First-principles data

| formula | symmetry | system | method | remark | result |
|---|---|---|---|---|---|
| wurtzite aluminium nitride | - | Zn-Ge pair (Zn_Al–Ge_Al), charge -1, spin 1/2, about C1 symmetry, nucleus: N with 3 Al at 1.87 to 1.89 Å and 1 Ge at 2.00 Å, 2.0 Å from the atom with the most spin | r²SCAN on HSE06 geometries | this charge is never the stable one; in a test radical the isotropic part was over 25% off the all-electron value | ¹⁴N Fermi contact hyperfine constant 74.3 MHz; ¹⁴N anisotropic hyperfine constant b (A∥ = a + 2b) 5.45 MHz |
| wurtzite gallium mononitride | - | Ge-Cd pair (Ge_Ga–Cd_Ga), charge +1, spin 1/2, about C1 symmetry, nucleus: N with 3 Ga at 1.90 to 1.93 Å and 1 Cd at 2.13 Å, 3.54 Å from the atom with the most spin | r²SCAN on HSE06 geometries | in a test radical the isotropic part was over 25% off the all-electron value | ¹⁴N Fermi contact hyperfine constant 3.88 MHz; ¹⁴N anisotropic hyperfine constant b (A∥ = a + 2b) 3.70 MHz |
| beta-trisilicon tetranitride | - | Rh interstitial defect (Rh_i), charge 0, spin 1/2, about C1 symmetry, nucleus: N with 3 Si at 1.75 to 1.76 Å and 1 Rh at 2.41 Å, 2.41 Å from the atom with the most spin | DD-PBE0 on HSE06 geometries | - | ¹⁴N Fermi contact hyperfine constant 17.4 MHz; ¹⁴N anisotropic hyperfine constant b (A∥ = a + 2b) 3.23 MHz; CQ(¹⁴N) -1.57 MHz; local spin population from Voronoi analysis 0.059 electrons |
| h-boron nitride | P6_3/mmc | Si-B pair (Si_B–B_N), at the measured lattice, charge 0, spin 1/2, about Cs symmetry, nucleus: N with 2 B at 1.43 to 1.45 Å and 1 Si at 1.66 Å, 3.01 Å from the atom with the most spin, mean of 2 alike | PBEsol on HSE06 geometries | - | ¹⁴N Fermi contact hyperfine constant 0.02 MHz; ¹⁴N anisotropic hyperfine constant b (A∥ = a + 2b) 0.74 MHz; CQ(¹⁴N) -0.86 MHz; local spin population from Voronoi analysis 0.011 electrons |